Calculated properties

## Si5Sn (R32)
PW91 results
cell volume per atom: 18.1 Å³/atom

## ScHO2 (Cmc21), at 2 GPa
r²SCAN+rVV10 results
cell volume per atom: 10.2 Å³/atom